Relaxed structures from a DFT study of interstitial Cr in Al7BN8 (Cm)

They can include metastable forms and reference structures, such as a clean host or a free molecule. Learned potentials proposed many of the starting structures, and made any amorphous part.

A periodic cell (Al42B6CrN48, charge -1, atomic moments summing to 2.5 μB), relaxed in r2SCAN with forces of up to 0.49 eV/Å left:
97
Lattice="9.7657 0 0.0055 4.8829 -9.1373 0.0027 -0.0177 0 -10.5579" pbc="T T T"
Al 7.393 -4.624 -9.785
Al 7.392 -1.47 -9.784
Al 2.494 -4.593 -9.703
N 5.504 -4.564 -9.691
N 10.408 -4.587 -9.712
Al 2.494 -1.5 -9.703
N 5.503 -1.527 -9.69
N 10.408 -1.505 -9.712
Al 7.376 -7.671 -9.642
N 5.494 -7.646 -9.647
N 10.377 -7.582 -9.643
Al 12.259 -7.559 -9.639
N 8.06 -4.787 -8.081
N 8.063 -1.309 -8.079
Al 4.945 -7.608 -7.873
Al 9.828 -7.622 -7.869
N 2.969 -4.734 -7.858
Al 4.854 -4.634 -7.935
Al 9.899 -4.593 -7.916
Al 4.855 -1.458 -7.933
Al 9.901 -1.498 -7.916
N 2.97 -1.36 -7.857
N 7.917 -7.793 -7.802
N 12.799 -7.439 -7.798
Cr 7.245 -3.045 -7.366
N 5.239 -3.046 -7.147
N 5.717 -9.116 -7.03
B 7.336 -9.132 -7.043
Al 12.279 -9.105 -7.019
N 5.549 -6.084 -7.033
Al 7.396 -6.128 -7.023
N 10.6 -6.111 -7.028
B 12.218 -6.1 -7.04
Al 2.572 -3.048 -7.008
N 10.446 -3.046 -7.015
N 5.548 -0.007 -7.031
B 7.665 -3.041 -5.604
N 12.783 -6.084 -5.428
N 3.016 -0.008 -5.433
Al 5.031 -9.136 -5.285
Al 4.9 -6.089 -5.315
N 8.027 -6.09 -5.265
Al 9.915 -6.093 -5.283
Al 5.072 -3.044 -5.316
Al 4.898 -0.002 -5.313
N 8.026 -0.001 -5.263
N 3.144 -3.046 -5.247
Al 9.898 -3.047 -5.218
N 5.522 -7.584 -4.391
Al 7.402 -7.622 -4.405
N 10.404 -7.643 -4.389
Al 12.285 -7.607 -4.401
N 10.459 -4.596 -4.366
Al 2.549 -4.547 -4.383
Al 2.549 -1.545 -4.382
N 10.458 -1.495 -4.366
N 5.493 -4.611 -4.349
N 8.169 -3.045 -4.304
N 5.488 -1.478 -4.346
Al 7.345 -4.76 -4.172
Al 7.341 -1.333 -4.173
N 12.825 -7.692 -2.565
Al 4.971 -7.621 -2.614
Al 9.855 -7.607 -2.612
N 7.944 -7.538 -2.569
Al 4.953 -4.563 -2.575
Al 9.851 -4.599 -2.608
Al 4.951 -1.527 -2.573
Al 9.851 -1.492 -2.609
N 3.055 -4.434 -2.525
N 3.052 -1.659 -2.524
N 7.936 -4.833 -2.409
N 7.936 -1.259 -2.408
N 10.596 -9.115 -1.752
N 5.714 -6.112 -1.756
B 2.474 -3.047 -1.754
N 5.581 -3.045 -1.753
Al 7.428 -3.046 -1.787
N 10.587 -3.045 -1.781
N 5.565 -9.123 -1.739
B 12.259 -9.087 -1.699
B 7.377 -6.145 -1.702
N 10.448 -6.105 -1.737
Al 12.283 -6.084 -1.723
Al 2.516 -0.008 -1.728
N 12.765 -9.049 -0.17
N 7.883 -6.183 -0.174
N 3.021 -3.046 -0.161
Al 4.896 -9.129 -0.025
Al 9.905 -9.113 -0.009
Al 5.022 -6.115 -0.013
Al 9.779 -6.099 -0.023
N 12.92 -6.09 0
Al 4.92 -3.046 -0.028
N 8.023 -3.046 -0.028
Al 9.905 -3.046 -0.022
N 3.154 -0.003 -0.006

A periodic cell (Al42B6CrN48, charge +1, atomic moments summing to 0.9 μB), relaxed in r2SCAN with forces of up to 0.46 eV/Å left:
97
Lattice="9.7657 0 0.0055 4.8829 -9.1373 0.0027 -0.0177 0 -10.5579" pbc="T T T"
Al 4.874 -3.035 -10.554
N 3.131 -0.028 -10.553
Al 4.864 -9.134 -10.543
Al 9.886 -9.129 -10.527
Al 5.017 -6.088 -10.546
N 12.914 -6.09 -10.526
N 8.002 -3.058 -10.47
Al 9.883 -3.048 -10.51
Al 7.379 -7.681 -9.68
Al 2.502 -4.597 -9.663
Al 7.387 -4.624 -9.667
N 10.411 -4.597 -9.659
Al 2.469 -1.504 -9.654
N 5.5 -7.632 -9.631
N 10.38 -7.582 -9.63
Al 12.261 -7.569 -9.637
N 5.5 -4.534 -9.646
Al 7.352 -1.552 -9.612
N 5.474 -1.537 -9.616
N 10.354 -1.493 -9.616
N 8.049 -4.969 -7.998
Al 4.953 -7.602 -7.863
Al 9.865 -7.635 -7.865
Al 4.929 -4.561 -7.904
Al 9.847 -4.641 -7.893
Al 4.881 -1.45 -7.862
N 7.947 -7.975 -7.848
N 12.819 -7.453 -7.779
N 3.044 -4.693 -7.796
N 7.895 -1.561 -7.752
N 2.985 -1.456 -7.793
Al 9.825 -1.542 -7.84
Al 7.467 -6.435 -7.083
N 10.423 -9.121 -6.969
N 5.597 -6.076 -6.986
N 10.634 -6.114 -7
B 12.236 -6.092 -6.988
Al 2.457 -3.08 -6.976
N 10.366 -3.09 -7
B 2.447 -0.087 -7.028
N 0.802 -0.007 -7.008
Al 12.257 -9.052 -6.936
N 5.633 -2.894 -6.943
B 7.213 -2.589 -6.818
Cr 6.851 -4.441 -6.334
N 12.755 -6.064 -5.374
N 2.97 -0.007 -5.397
Al 9.748 -9.108 -5.258
Al 4.871 -6.097 -5.258
N 7.989 -6.069 -5.302
Al 9.898 -6.075 -5.27
Al 9.75 -3.01 -5.271
N 7.835 -2.909 -5.323
Al 4.997 -9.125 -5.244
N 12.886 -9.096 -5.213
N 3.076 -3.039 -5.236
Al 4.921 -2.955 -5.188
Al 7.371 -7.589 -4.361
N 5.568 -4.544 -4.413
N 5.498 -7.576 -4.349
N 10.367 -7.606 -4.347
Al 12.252 -7.609 -4.33
Al 2.457 -4.53 -4.35
N 10.322 -4.524 -4.343
Al 2.469 -1.537 -4.345
N 10.361 -1.528 -4.338
N 5.471 -1.445 -4.306
Al 7.347 -1.407 -4.269
Al 7.476 -4.605 -4.18
Al 4.953 -7.62 -2.568
Al 9.845 -7.591 -2.565
Al 4.966 -4.542 -2.589
Al 9.838 -1.498 -2.553
N 12.806 -7.737 -2.496
N 7.927 -7.489 -2.535
Al 9.874 -4.565 -2.532
N 3.049 -4.445 -2.534
N 3.03 -1.651 -2.512
Al 4.94 -1.51 -2.538
N 7.924 -1.375 -2.457
N 7.961 -4.685 -2.428
N 5.717 -6.078 -1.755
N 5.546 -9.123 -1.702
N 10.595 -9.12 -1.715
B 12.225 -9.126 -1.678
B 7.356 -6.121 -1.696
N 10.45 -6.088 -1.708
Al 12.286 -6.089 -1.687
B 2.46 -3.019 -1.703
N 5.552 -3.036 -1.715
N 10.598 -3.027 -1.715
Al 2.501 0 -1.708
Al 7.391 -3.023 -1.641
N 7.872 -6.146 -0.175
N 12.75 -9.136 -0.082
N 2.998 -3.041 -0.126
Al 9.777 -6.091 0.003

A periodic cell (Al42B6CrN48, charge +1, atomic moments summing to 2.5 μB), relaxed in r2SCAN with forces of up to 0.60 eV/Å left:
97
Lattice="9.7657 0 0.0055 4.8829 -9.1373 0.0027 -0.0177 0 -10.5579" pbc="T T T"
N 3.128 -0.028 -10.551
Al 4.866 -9.13 -10.541
Al 9.882 -9.131 -10.52
Al 5.009 -6.096 -10.537
N 12.91 -6.091 -10.522
N 8.001 -3.065 -10.457
Al 4.876 -3.032 -10.534
Al 9.887 -3.046 -10.512
Al 7.385 -7.672 -9.677
Al 7.383 -4.659 -9.712
Al 2.511 -4.591 -9.664
N 10.429 -4.592 -9.675
N 5.502 -7.631 -9.619
N 10.367 -7.579 -9.625
Al 12.248 -7.564 -9.631
N 5.498 -4.541 -9.627
Al 2.471 -1.504 -9.649
N 5.479 -1.537 -9.597
Al 7.357 -1.538 -9.612
N 10.354 -1.492 -9.616
N 8.122 -5.208 -8.13
Al 4.935 -7.609 -7.86
Al 9.844 -7.63 -7.86
Al 9.877 -4.679 -7.918
Al 4.914 -4.578 -7.884
N 7.944 -8.029 -7.843
N 12.812 -7.432 -7.775
N 3.036 -4.691 -7.787
N 2.988 -1.483 -7.783
Al 4.889 -1.458 -7.846
N 7.914 -1.464 -7.759
Al 9.831 -1.531 -7.84
N 10.417 -9.121 -6.959
Al 7.409 -6.54 -7.045
N 5.592 -6.076 -6.98
N 10.642 -6.123 -6.988
B 12.235 -6.093 -6.971
Al 2.44 -3.092 -6.967
N 10.338 -3.104 -7.008
B 2.451 -0.113 -7.024
N 0.807 -0.01 -7
Al 12.248 -9.004 -6.923
N 5.692 -2.929 -6.935
B 7.254 -2.464 -6.814
Cr 7.177 -4.325 -6.641
N 7.852 -9.136 -5.389
N 12.759 -6.062 -5.367
Al 9.906 -6.064 -5.258
N 7.992 -6.032 -5.316
Al 9.753 -3.012 -5.259
N 7.826 -2.898 -5.305
Al 4.997 -9.117 -5.237
Al 9.746 -9.11 -5.247
N 12.884 -9.084 -5.202
Al 4.879 -6.072 -5.249
N 3.082 -3.034 -5.239
Al 4.938 -2.993 -5.174
N 5.503 -7.566 -4.35
Al 7.374 -7.577 -4.354
N 10.362 -7.606 -4.341
Al 12.249 -7.596 -4.321
N 5.484 -4.558 -4.329
Al 2.471 -4.524 -4.338
N 10.344 -4.518 -4.343
Al 2.472 -1.536 -4.342
N 5.469 -1.457 -4.305
N 10.362 -1.524 -4.336
Al 7.342 -1.391 -4.254
Al 7.357 -4.582 -4.22
Al 4.949 -7.614 -2.568
Al 9.837 -7.592 -2.56
N 12.801 -7.728 -2.491
N 7.921 -7.492 -2.546
N 7.936 -4.677 -2.471
Al 9.85 -4.564 -2.549
Al 4.934 -4.543 -2.541
N 3.026 -4.432 -2.506
N 3.026 -1.652 -2.51
Al 4.936 -1.517 -2.532
Al 9.837 -1.495 -2.549
N 7.921 -1.37 -2.449
N 5.543 -9.117 -1.7
N 10.591 -9.122 -1.71
B 12.223 -9.122 -1.674
N 5.703 -6.083 -1.74
B 7.345 -6.125 -1.717
N 10.434 -6.084 -1.711
Al 12.268 -6.083 -1.679
B 2.453 -3.031 -1.702
N 5.548 -3.033 -1.691
N 10.586 -3.026 -1.716
Al 2.498 0 -1.708
Al 7.389 -3.027 -1.643
N 7.865 -6.155 -0.221
N 12.748 -9.127 -0.081
N 3.001 -3.037 -0.119
Al 9.766 -6.086 0.002

A periodic cell (Al42B6CrN48, charge +1, atomic moments summing to 3.9 μB), relaxed in r2SCAN with forces of up to 0.43 eV/Å left:
97
Lattice="9.7657 0 0.0055 4.8829 -9.1373 0.0027 -0.0177 0 -10.5579" pbc="T T T"
Al 9.866 -9.128 -10.517
Al 14.617 -9.128 -10.531
Al 5.012 -6.1 -10.526
N 12.914 -6.1 -10.525
N 7.998 -3.067 -10.463
Al 4.879 -3.031 -10.528
Al 9.885 -3.046 -10.522
N 3.113 -0.023 -10.541
Al 7.377 -7.665 -9.662
Al 7.387 -4.667 -9.731
Al 2.554 -4.587 -9.675
N 10.473 -4.594 -9.726
N 5.496 -7.638 -9.619
N 10.345 -7.576 -9.62
Al 12.23 -7.563 -9.626
N 5.509 -4.541 -9.61
Al 2.454 -1.503 -9.647
N 5.466 -1.531 -9.6
Al 7.338 -1.542 -9.615
N 10.332 -1.497 -9.611
N 8.204 -5.289 -8.217
Al 10.001 -4.734 -7.985
Al 4.914 -7.627 -7.863
Al 9.788 -7.614 -7.853
Al 4.856 -1.447 -7.854
N 7.889 -8.004 -7.81
N 12.801 -7.448 -7.783
N 3.047 -4.687 -7.788
Al 4.975 -4.563 -7.836
N 2.963 -1.473 -7.788
Al 9.798 -1.544 -7.836
N 7.856 -1.499 -7.741
Al 7.319 -6.466 -7.065
N 10.389 -9.112 -6.965
N 5.528 -6.112 -6.986
N 10.665 -6.145 -6.982
B 12.246 -6.108 -6.968
Al 2.448 -3.089 -6.97
N 10.326 -3.124 -7.011
B 2.422 -0.104 -7.022
N 0.775 -0.03 -6.997
Al 12.219 -8.998 -6.924
N 5.667 -2.922 -6.949
B 7.124 -2.453 -6.795
Cr 7.997 -4.28 -6.58
N 12.751 -6.064 -5.36
N 2.958 -0.007 -5.386
Al 9.73 -9.111 -5.25
Al 4.867 -6.078 -5.259
N 7.998 -6.06 -5.311
Al 9.921 -6.074 -5.254
N 7.802 -2.828 -5.294
Al 4.985 -9.108 -5.236
N 12.871 -9.072 -5.205
N 3.078 -3.03 -5.238
Al 4.943 -2.996 -5.188
Al 9.797 -2.98 -5.223
Al 7.37 -7.591 -4.363
N 5.496 -7.563 -4.347
N 10.361 -7.614 -4.339
Al 12.243 -7.592 -4.315
N 5.456 -4.562 -4.335
Al 2.477 -4.523 -4.336
N 10.351 -4.516 -4.342
Al 2.479 -1.53 -4.335
N 5.455 -1.454 -4.301
N 10.37 -1.5 -4.32
Al 7.298 -4.612 -4.23
Al 7.326 -1.358 -4.234
Al 4.943 -7.614 -2.564
Al 9.828 -7.595 -2.563
N 7.912 -7.497 -2.552
Al 9.841 -4.565 -2.553
N 12.795 -7.728 -2.487
N 7.926 -4.672 -2.494
Al 4.925 -4.543 -2.539
N 3.021 -4.43 -2.501
N 3.021 -1.649 -2.503
Al 4.928 -1.518 -2.525
Al 9.832 -1.49 -2.54
N 7.916 -1.365 -2.442
N 5.534 -9.116 -1.692
Al 7.372 -9.134 -1.698
N 10.581 -9.12 -1.705
B 12.213 -9.115 -1.665
N 5.694 -6.082 -1.74
B 7.332 -6.14 -1.728
N 10.425 -6.086 -1.717
Al 12.26 -6.083 -1.676
B 2.453 -3.031 -1.705
N 5.547 -3.035 -1.688
Al 7.386 -3.03 -1.653
N 10.581 -3.025 -1.722
N 7.854 -6.158 -0.246
N 12.733 -9.127 -0.077
N 3.006 -3.028 -0.123
Al 9.752 -6.09 -0.006

A periodic cell (Al42B6CrN48, charge +3, atomic moments summing to 2.6 μB), relaxed in r2SCAN with forces of up to 0.18 eV/Å left:
97
Lattice="9.7657 0 0.0055 4.8829 -9.1373 0.0027 -0.0177 0 -10.5579" pbc="T T T"
N 3.091 -0.007 -10.553
Al 4.98 -6.13 -10.547
N 12.877 -6.127 -10.549
Al 9.71 -0.018 -10.537
N 8.051 -3.032 -10.444
Al 2.585 -1.601 -9.843
Al 7.326 -4.652 -9.725
Al 2.529 -4.627 -9.693
N 10.393 -4.538 -9.652
N 5.365 -1.558 -9.676
Al 7.194 -1.493 -9.699
N 5.478 -7.668 -9.62
Al 7.349 -7.667 -9.642
N 10.329 -7.575 -9.618
Al 12.225 -7.591 -9.639
N 5.465 -4.559 -9.637
N 10.356 -1.557 -9.597
Cr 8.991 -2.924 -8.57
N 8.149 -4.672 -8.021
N 2.956 -1.797 -8.026
Al 4.926 -7.566 -7.865
Al 4.936 -4.6 -7.859
Al 4.826 -1.562 -7.893
Al 9.82 -7.695 -7.84
N 12.803 -7.555 -7.793
N 3.006 -4.853 -7.817
Al 10.061 -4.846 -7.846
N 7.69 -1.716 -7.789
Al 1.121 -1.388 -7.808
N 7.91 -7.718 -7.731
N 10.388 -3.082 -7.076
B 12.262 -6.222 -6.964
N 5.563 -6.069 -6.997
Al 7.404 -6.012 -6.987
Al 2.543 -3.279 -6.99
N 5.612 -3.041 -6.969
N 5.48 -0.082 -7.011
Al 7.343 -0.015 -6.979
N 5.801 -8.966 -6.913
N 10.651 -6.261 -6.945
B 7.075 -2.724 -6.777
B 7.268 -8.635 -6.704
N 7.863 -9.04 -5.373
N 12.767 -6.116 -5.399
N 7.781 -2.98 -5.422
Al 9.767 -9.123 -5.263
Al 4.89 -6.085 -5.266
N 7.999 -6.048 -5.252
N 3.079 -3.049 -5.277
Al 9.702 -3.023 -5.325
N 7.974 -0.001 -5.259
Al 4.948 -9.103 -5.223
Al 9.87 -6.118 -5.232
Al 4.94 -3.047 -5.199
Al 12.249 -7.64 -4.351
Al 2.471 -4.56 -4.385
N 5.481 -4.585 -4.354
Al 7.343 -4.567 -4.356
N 10.347 -4.529 -4.426
Al 2.463 -1.537 -4.396
N 10.351 -1.534 -4.418
N 5.48 -7.58 -4.329
N 10.373 -7.639 -4.337
Al 7.353 -7.507 -4.301
N 5.452 -1.49 -4.348
Al 7.324 -1.45 -4.315
Al 4.93 -7.635 -2.556
Al 9.833 -7.603 -2.569
Al 4.961 -4.576 -2.581
Al 9.816 -4.598 -2.643
N 3.039 -4.464 -2.573
N 3.028 -1.65 -2.564
Al 4.941 -1.533 -2.569
Al 9.824 -1.498 -2.631
N 12.785 -7.762 -2.51
N 7.913 -7.481 -2.507
N 7.916 -4.677 -2.518
N 7.914 -1.397 -2.501
N 10.606 -3.052 -1.878
B 2.484 -3.091 -1.839
N 10.576 -9.134 -1.731
B 12.2 -9.123 -1.723
N 5.698 -6.106 -1.731
B 7.324 -6.132 -1.72
N 10.418 -6.073 -1.725
Al 12.259 -6.102 -1.72
N 5.561 -3.054 -1.719
Al 7.397 -3.043 -1.695
N 0.637 -0.027 -1.701
Al 2.478 0.001 -1.732
N 2.966 -3.123 -0.262
N 7.854 -6.137 -0.167
Al 10.055 -3.06 -0.171
N 7.831 -0.006 -0.105
Al 9.859 -9.111 -0.002
Al 9.745 -6.089 -0.02
Al 4.864 -3.087 -0.044

A periodic cell (Al42B6CrN48, charge +5, atomic moments summing to 0.9 μB), relaxed in r2SCAN with forces of up to 0.23 eV/Å left:
97
Lattice="9.7657 0 0.0055 4.8829 -9.1373 0.0027 -0.0177 0 -10.5579" pbc="T T T"
Al 4.975 -6.141 -10.55
N 3.074 -0.014 -10.536
N 8.096 -3.007 -10.373
Al 7.165 -1.422 -9.962
Al 2.629 -1.62 -9.84
Al 12.219 -7.58 -9.665
Al 2.49 -4.658 -9.687
Al 7.284 -4.595 -9.68
N 5.386 -1.57 -9.683
N 5.47 -7.682 -9.611
Al 7.338 -7.664 -9.629
N 10.331 -7.596 -9.626
N 5.44 -4.566 -9.634
N 10.338 -4.588 -9.622
N 10.348 -1.578 -9.573
Cr 8.891 -2.604 -8.526
N 7.955 -1.369 -8.077
N 3.01 -1.797 -8.025
Al 9.826 -7.683 -7.854
Al 4.91 -7.563 -7.863
Al 4.883 -4.635 -7.876
Al 4.9 -1.599 -7.882
N 12.782 -7.495 -7.809
N 2.965 -4.836 -7.819
Al 10.009 -4.741 -7.825
N 7.947 -4.315 -7.787
Al 1.212 -1.325 -7.809
N 7.922 -7.682 -7.726
N 10.322 -2.985 -7.126
Al 12.202 -9.029 -6.957
N 10.593 -6.204 -6.967
B 12.236 -6.178 -6.977
N 5.55 -6.07 -6.995
Al 2.551 -3.26 -6.998
N 5.684 -3.13 -6.978
N 5.498 -0.09 -7.022
N 5.821 -8.938 -6.906
Al 7.373 -6.055 -6.934
B 7.281 -8.609 -6.68
B 7.128 -3.399 -6.711
N 7.873 -9.048 -5.37
N 12.749 -6.122 -5.419
N 7.802 -3.096 -5.407
Al 4.875 -6.1 -5.256
N 3.081 -3.058 -5.292
Al 9.714 -3.043 -5.295
Al 4.887 -0.004 -5.263
N 7.987 -0.034 -5.284
Al 4.962 -9.115 -5.219
N 7.995 -6.074 -5.228
Al 9.871 -6.131 -5.227
Al 4.947 -3.063 -5.201
Al 12.251 -7.653 -4.362
Al 2.478 -4.572 -4.386
N 10.358 -4.544 -4.426
Al 2.473 -1.551 -4.388
N 10.357 -1.55 -4.421
N 5.459 -1.513 -4.362
Al 7.323 -1.499 -4.361
N 10.378 -7.657 -4.348
N 5.481 -7.591 -4.326
Al 7.353 -7.533 -4.272
N 5.481 -4.601 -4.341
Al 7.341 -4.636 -4.283
Al 4.933 -7.642 -2.558
Al 9.836 -7.612 -2.573
Al 4.951 -4.586 -2.57
Al 9.836 -4.613 -2.635
N 3.037 -4.466 -2.573
N 3.035 -1.666 -2.554
Al 4.951 -1.542 -2.578
Al 9.826 -1.512 -2.631
N 12.785 -7.762 -2.541
N 7.916 -7.48 -2.474
N 7.928 -4.71 -2.471
N 7.915 -1.423 -2.53
N 10.597 -3.063 -1.863
B 12.204 -9.09 -1.767
B 2.476 -3.101 -1.845
N 5.704 -6.113 -1.722
B 7.317 -6.129 -1.697
N 10.419 -6.088 -1.718
Al 12.258 -6.108 -1.728
N 5.576 -3.061 -1.703
Al 7.41 -3.064 -1.739
N 0.645 -0.039 -1.713
Al 2.48 -0.011 -1.728
N 5.693 -0.006 -1.739
N 2.936 -3.145 -0.251
N 12.741 -9.085 -0.196
N 7.844 -6.104 -0.081
Al 10.101 -3.108 -0.137
Al 9.833 -9.102 -0.011
Al 9.735 -6.115 -0.019
N 12.894 -6.122 0
Al 4.84 -3.112 -0.047
Al 9.743 -0.006 -0.005

A periodic cell (Al42B6CrN48, charge +4, atomic moments summing to 1.8 μB), relaxed in r2SCAN with forces of up to 0.24 eV/Å left:
97
Lattice="9.7657 0 0.0055 4.8829 -9.1373 0.0027 -0.0177 0 -10.5579" pbc="T T T"
Al 4.848 -3.112 -10.503
N 7.994 -3.094 -10.516
Al 9.86 -3.063 -10.533
N 3.163 -0.09 -10.532
Al 5.027 -0.088 -10.514
N 12.981 -6.115 -10.334
Al 7.49 -4.692 -9.819
N 5.594 -7.685 -9.687
Al 7.482 -7.72 -9.706
Al 12.257 -7.746 -9.695
Al 12.09 -4.563 -9.662
N 10.385 -7.645 -9.584
N 10.269 -4.639 -9.635
N 5.502 -1.628 -9.58
Al 7.365 -1.621 -9.611
Al 2.491 -1.539 -9.615
N 10.358 -1.532 -9.586
N 5.475 -4.666 -9.542
Al 4.011 -5.959 -8.398
N 13.185 -7.757 -8.019
N 7.861 -4.853 -7.993
Cr 5.375 -7.897 -7.87
Al 9.727 -4.618 -7.858
N 7.835 -7.912 -7.785
Al 9.831 -7.661 -7.817
Al 6.045 -4.421 -7.797
Al 9.81 -1.65 -7.829
N 3.072 -1.483 -7.757
Al 4.964 -1.492 -7.827
N 2.804 -4.784 -7.738
N 7.924 -1.651 -7.696
N 5.49 -6.122 -7.087
N 10.485 -9.117 -6.968
Al 12.342 -9.072 -6.962
N 10.381 -3.14 -6.969
Al 7.451 -6.309 -6.945
N 10.492 -6.101 -6.916
Al 2.476 -3.077 -6.939
N 5.82 -2.894 -6.869
N 0.928 -0.22 -6.915
B 2.548 -0.187 -6.92
B 11.925 -5.747 -6.689
B 7.288 -2.565 -6.659
N 12.667 -6.049 -5.384
N 3.028 -0.053 -5.382
Al 4.824 -6.09 -5.287
N 7.882 -2.975 -5.336
N 12.892 -9.115 -5.215
N 7.971 -6.119 -5.236
N 3.109 -3.078 -5.223
Al 9.783 -3.059 -5.224
Al 4.964 -3.039 -5.181
Al 0.097 -0.046 -5.177
Al 4.925 -0.019 -5.231
Al 9.827 -6.118 -5.138
N 5.48 -7.594 -4.405
N 5.484 -4.612 -4.384
N 10.377 -7.656 -4.308
Al 7.373 -7.635 -4.347
Al 12.234 -7.641 -4.305
Al 7.362 -4.608 -4.348
N 10.352 -4.561 -4.303
Al 2.458 -4.514 -4.261
Al 2.511 -1.578 -4.319
N 10.4 -1.569 -4.316
N 5.497 -1.515 -4.293
Al 7.367 -1.445 -4.265
Al 4.96 -7.675 -2.605
Al 4.965 -4.582 -2.587
N 12.825 -7.756 -2.47
Al 9.864 -7.657 -2.534
N 7.94 -7.546 -2.536
N 7.928 -4.738 -2.52
Al 9.843 -4.616 -2.523
N 3.056 -4.481 -2.455
N 3.042 -1.712 -2.484
Al 4.952 -1.58 -2.518
Al 9.856 -1.552 -2.544
N 7.937 -1.425 -2.478
B 7.386 -6.173 -1.798
N 5.738 -6.136 -1.815
N 10.479 -6.136 -1.674
B 2.457 -3.067 -1.69
N 5.543 -3.108 -1.66
Al 7.382 -3.08 -1.696
N 10.599 -3.078 -1.7
Al 2.52 -0.054 -1.698
N 5.727 -0.05 -1.698
B 7.348 -0.079 -1.693
N 0.68 -0.024 -1.71
Al 12.315 -6.125 -1.64
N 7.891 -6.209 -0.226
Al 5.161 -6.142 -0.103
N 2.97 -3.093 -0.07
N 7.875 -0.091 -0.137
Al 9.784 -6.168 -0.002
Al 9.76 -0.079 -0.013

A periodic cell (Al42B6CrN48, charge +4, atomic moments summing to 1.8 μB), relaxed in r2SCAN with forces of up to 0.28 eV/Å left:
97
Lattice="9.7657 0 0.0055 4.8829 -9.1373 0.0027 -0.0177 0 -10.5579" pbc="T T T"
Al 4.883 -9.097 -10.552
N 8.047 -9.102 -10.527
Al 9.911 -9.105 -10.529
Al 5.063 -6.074 -10.49
N 12.951 -6.021 -10.47
Al 4.883 -2.976 -10.548
N 8.022 -2.984 -10.534
Al 2.422 -4.475 -9.861
Al 7.608 -4.585 -9.829
N 10.291 -4.588 -9.669
Al 2.513 -1.452 -9.693
Al 7.374 -1.468 -9.709
N 10.422 -1.471 -9.664
Al 7.367 -7.659 -9.621
N 5.48 -7.616 -9.576
N 10.395 -7.576 -9.581
Al 12.263 -7.535 -9.608
N 5.505 -1.516 -9.608
N 5.551 -4.447 -9.403
B 6.241 -3.974 -8.134
N 2.692 -4.304 -8.011
Al 10.586 -4.66 -7.859
N 7.62 -4.498 -7.931
Al 4.864 -1.486 -7.885
N 8.069 -1.421 -7.901
Al 9.971 -1.389 -7.916
N 7.898 -7.715 -7.773
Al 9.794 -7.672 -7.835
Al 4.945 -7.634 -7.809
Al 4.376 -4.8 -7.773
N 2.961 -1.284 -7.796
N 12.782 -7.47 -7.699
N 5.498 -3.18 -7.158
B 7.347 -9.076 -6.962
N 5.416 -6.074 -6.972
N 10.15 -3.045 -6.952
N 5.533 -0.053 -6.978
N 5.73 -9.094 -6.949
Al 12.242 -9.129 -6.921
Al 7.285 -6.156 -6.949
N 10.63 -6.235 -6.895
Cr 8.071 -2.989 -6.936
Al 2.443 -2.827 -6.944
B 12.102 -6.538 -6.688
N 7.888 -9.118 -5.39
N 12.745 -6.16 -5.36
N 7.986 -6.062 -5.262
N 3.106 -3.052 -5.271
Al 5.004 -3.075 -5.258
Al 5.024 -9.131 -5.199
Al 4.888 -6.127 -5.205
Al 9.851 -6.116 -5.176
Al 4.89 -0.013 -5.246
N 8.023 -0.018 -5.219
Al 9.891 -3.052 -5.056
N 7.994 -3.036 -5.108
N 5.511 -1.538 -4.364
N 10.387 -7.662 -4.319
Al 12.261 -7.697 -4.26
N 5.519 -7.589 -4.314
Al 7.394 -7.589 -4.342
Al 2.516 -4.558 -4.332
N 5.491 -4.597 -4.344
Al 7.368 -4.643 -4.254
N 10.425 -4.602 -4.302
Al 2.549 -1.519 -4.33
N 10.448 -1.51 -4.301
Al 7.378 -1.445 -4.247
Al 4.981 -1.53 -2.558
N 12.841 -7.731 -2.468
Al 4.99 -7.608 -2.534
Al 9.86 -7.603 -2.544
N 7.944 -7.464 -2.519
N 7.957 -4.705 -2.463
Al 9.883 -4.59 -2.519
Al 4.969 -4.546 -2.545
N 3.072 -4.432 -2.514
N 3.077 -1.626 -2.519
Al 9.875 -1.472 -2.532
N 7.953 -1.356 -2.458
B 2.494 -2.989 -1.753
N 5.586 -9.106 -1.68
Al 7.42 -9.112 -1.694
N 10.621 -9.132 -1.716
B 12.25 -9.104 -1.684
N 5.737 -6.062 -1.686
B 7.374 -6.114 -1.719
N 10.483 -6.104 -1.676
Al 12.322 -6.086 -1.682
N 5.578 -3.046 -1.68
Al 7.413 -3.021 -1.708
N 10.618 -3.026 -1.731
N 3.022 -2.975 -0.198
N 12.771 -9.067 -0.097
N 7.887 -6.154 -0.145
Al 9.788 -6.141 0.002
Al 9.905 -2.99 0.004
